Simulation summary

| compound | space group | theory | remark | ΔE_mix vs. P4/nmm NaBeP and P4/nmm NaBeAs [meV atom⁻¹] |
|---|---|---|---|---|
| Na2Be2AsP | No. 74 | DFT-HSE06 | doubtful: it includes the strain energy of another functional's geometry | 0.997 |